Compound	Theory	d(Si–I) of the broken bond in the product [Å]	MBO of the broken Si–I bond in the product	Product Si-Ge bond length (bond formed by the reaction) [Å]	Product Mayer bond order for the newly created Si–Ge bond	Product Ge-I bond length (bond formed by the reaction) [Å]	Product Mayer bond order for the newly created Ge–I bond
the gas-phase insertion SiH2I2 + GeH2 → GeH2ISiH2I	ωB97X-D3(BJ)	3.84	0.04	2.35	0.93	2.50	1.02